Computed values

At the r²SCAN+rVV10 level, Ti-doped m-Hf$_{0.5}$Zr$_{0.5}$O$_{2}$ (P21/c), 6.25 cat% Ti (-2% biaxial strain relative to the polar phase's (001) plane, lowest-energy orientation for this phase, one Hf$_{15}$Zr$_{15}$Ti$_{2}$O$_{64}$ SQS cell) shows a monoclinic angle of 97.9 degrees, a volume per cation site of 33.34 Å³ and a mean in-plane stress (positive if tensile) of -9.4 GPa. At the optB88-vdW//rev-vdW-DF2 level, an adlayer of atomic Si on Si-terminated Mo3Si(110) (1.35 nm² cell) (remark: not checked against measurements; at best metastable in rev-vdW-DF2) shows a mean formation energy per adsorbate (20.7 per nm², against SiH4(g) and H2(g)) of 0.13 eV.